Calculated properties

We ran LDA on KAlS2 (I-42d) and found that its effective mass of electrons is 0.30 mₑ.

We ran PBEsol on ZrZnAlIn (No. 47) and found that its mean density of states in a window of roughly ±0.4 eV centred on E_F is 0.272 states/eV per atom, its highest Gamma-point phonon wavenumber of the calculated cell is 316.3 cm^-1 and its ΔE_mix vs. P4/mmm ZrZnAl2 and P4/mmm ZrZnIn2 is 21.79 meV per atom.

We ran r²SCAN+SOC on AuGa2AlAs4 (No. 121) and found that its enthalpy of formation is -0.25 eV atom⁻¹.

When ordered In0.5Al0.5Te (No. 8) is calculated with r²SCAN+rVV10, the wavenumber of the lowest-lying optical phonon at the Brillouin zone centre (negative if imaginary) is 14.07 cm^-1.

We ran MVS on In2Te5 (No. 87) and found that its effective mass of electrons is 0.36 mₑ.

We ran HSE06 on SnSi5 (No. 44) and found that its computed smallest direct gap is 1.157 eV.

We ran MACE-MPA-0 (machine-learned potential) on Ga4AlNAs4 (No. 160) and found that its wavenumber of the lowest-lying optical phonon at the Brillouin zone centre (negative if imaginary) is 38.37 cm^-1.

When MgCdZn2S4 (No. 8) (+2.4% biaxial strain in the (001) plane, other dimensions held) is calculated with r2SCAN (remark: without LO-TO splitting), the highest phonon wavenumber at q = 0 (without LO–TO splitting) is 326 cm^-1.

When Sr2IrO3 (Immm) (on the lattice of Ba2IrO3) is calculated with r2SCAN (remark: without LO-TO splitting), the highest phonon wavenumber at q = 0 (without LO–TO splitting) is 695 cm^-1.

When cubic Cs2NaAlF6 (Fm-3m) (-1% biaxial strain in the (001) plane) is calculated with WC, the computed smallest direct gap is 6.835 eV.

When Ta2W (No. 12) is calculated with PET-OMat-S (machine-learned potential), the volume is 17.5 Å³/atom.

We ran PBEsol on ordered CdS0.2Te0.8 (No. 160) (+0.8% uniaxial strain along [1-100]) and found that its ΔE vs. the undeformed cell is 0.261 meV per atom and its stress along the uniaxial loading direction (positive for tension) is 0.327 GPa.

When LaInAlGe2 (No. 156) (on the lattice of SrInAlGe2) is calculated with WC, the mean density of states in a window of roughly ±0.2 eV centred on E_F is 0.467 states/eV per atom.

When BaIn2Ga2 (I4/mmm) is calculated with r2SCAN, the mean density of states in a window of roughly ±0.2 eV centred on E_F is 0.214 states/eV per atom.

When NbRu3 (No. 194) is calculated with r2SCAN, the volume is 14.5 Å³/atom.

We ran HSE06 on PbHg2MgTe4 (No. 82) and found that its enthalpy of formation is -0.43 eV atom⁻¹.

We ran PBEsol on K3Ta2BiO9 (No. 164) (+1.5% biaxial strain in the (0001) plane) and found that its computed smallest direct gap is 1.553 eV.

When ordered Sr0.25Ba0.75S (No. 123) is calculated with LDA (remark: doubtful: it includes the strain energy of another functional's geometry), the enthalpy of formation is -2.21 eV atom⁻¹.

We ran r2SCAN on A15 V3Ir (Pm-3n) (+1.2% biaxial strain in the (111) plane) and found that its wavenumber of the lowest-lying optical phonon at the Brillouin zone centre (negative if imaginary) is 135.5 cm^-1.

We ran PBEsol on cubic spinel MgV2O4 (+1.6% uniaxial strain along [001]) (remark: not the ground state) and found that its net magnetization is 0.54 μB/atom.

When Ba2YZrO6 (No. 12) (+2.4% biaxial strain in the (001) plane) is calculated with HSE06, the computed VBM–CBM gap is 0.00 eV.

When La2ScZn (No. 99) is calculated with PBEsol (remark: doubtful), the phonon-limited in-plane resistivity ρ_ab at 300 K is 88.13 μΩ·cm, the e-ph resistivity at 300 K (I ∥ c) is 146.5 μΩ·cm, the electron-phonon coupling constant λ is 1.276 and the electron mean free path at 300 K is 1.336 nm.

When InAlSTe (No. 6) (+1% biaxial strain in the (001) plane, other dimensions held) is calculated with HSE06, the computed VBM–CBM gap is 1.43 eV.

When Nb4Pt (No. 69) (on the lattice of Nb4Ni) is calculated with PBEsol, the wavenumber of the lowest-lying optical phonon at the Brillouin zone centre (negative if imaginary) is 49.58 cm^-1.

We ran PET-MAD-S 1.6 (machine-learned potential) on Lu3ScIn4 (No. 139) and found that its shear modulus (VRH average) is 34.03 GPa, its Hill Young's modulus E_H is 84.92 GPa, its highest Gamma-point phonon wavenumber of the calculated cell is 181.6 cm^-1, its ΔE_mix vs. P4/mmm ScIn and P4/mmm LuIn is 8.904 meV per atom, its Poisson's ratio (Voigt–Reuss–Hill average) is 0.248 and its isotropic aggregate V_P is 3.384 km s⁻¹.

When unstrained SrTiO3 (Pm-3m) is measured, the electronic permittivity is 6.1 (from refractive index squared) and the refractive index is 2.3853 (at 640 nm). When tetragonal SrTiO3 (I4/mcm) (-1% uniaxial strain along [100]) is calculated with r2SCAN, the wavenumber of the lowest-lying optical phonon at the Brillouin zone centre (negative if imaginary) is -101.1 cm^-1, the mean high-frequency relative permittivity is 5.646 and the isotropically averaged refractive index n(λ → ∞) is 2.376.

We ran r2SCAN on Pb4MgTeSe4 (No. 87) (on the lattice of Pb4CdTeSe4) (remark: without LO-TO splitting) and found that its highest phonon wavenumber at q = 0 (without LO–TO splitting) is 161 cm^-1.

When Pt3Sb (P63/mmc) is calculated with MS-B86bl, the computed VBM–CBM gap is 0.00 eV.

When MnFe2Ni (R-3m) is calculated with PBEsol (remark: doubtful), the net magnetization is 0.62 μB/atom.

We ran vdW-DF-C09 on Sr2Hg4AlInSi2 (No. 5) and found that its volume is 23.1 Å³/atom.

We ran PBEsol on NbAuAg (No. 67) (remark: without LO-TO splitting) and found that its highest phonon wavenumber at q = 0 (without LO–TO splitting) is 247 cm^-1.

When CsGaAsH (No. 156) (on the lattice of CsGaPH) is calculated with r2SCAN (remark: without LO-TO splitting), the highest phonon wavenumber at q = 0 (without LO–TO splitting) is 1711 cm^-1.